Calculated properties

Task: estimate the HISS result for AgCuGa2S2Te2 (C2).
Answer: me* 0.18 m_0

Q: What does OFR2 give for D022 Al3Hf?
A: The density of electronic states g(E) within roughly 0.2 eV on either side of the Fermi level is 0.316 states/eV per atom and the Fermi velocity averaged over the Fermi surface is 6.521 10⁵ m/s.

Q: What does optB88-vdW give for Ca2TeI2 (R-3m) (in the unit cell of Sr2TeI2)?
A: The calculated E_gap is 2.71 eV.

Task: estimate the PBEsol result for BeMg3SeTe3 (Pmm2).
Answer: calculated E_gap 2.01 eV

Task: estimate the MACE-MPA-0 (machine-learned potential) result for InGa3SbAs3 (Pm).
Answer: V/N 26.8 Å³/atom

Q: What does MACE-MPA-0 (machine-learned potential) give for AlAgZr (P-6m2) (ε_[0001] = +0.75%, uniaxial)?
A: The V/N is 18.9 Å³/atom.

Q: What does r2SCAN give for MgScIrSi (F-43m)?
A: The lowest zone-center optical phonon frequency (negative if imaginary) is 145.6 cm⁻¹, the orientation-averaged phonon thermal conductivity at 300 K is 3.617 W/m·K and the direction-averaged lattice contribution to the thermal conductivity at 300 K with every element isotopically pure is 3.649 W/m·K.

Q: What does PBEsol give for AuPd7 (C2/m)?
A: The density of electronic states g(E) within roughly 0.4 eV on either side of the Fermi level is 1.643 states/eV per atom, the maximum zone-centre vibrational frequency of the computational cell is 222.5 cm⁻¹ and the mixing energy relative to Pd and Au in the P63/mmc structure is -15.45 meV atom⁻¹.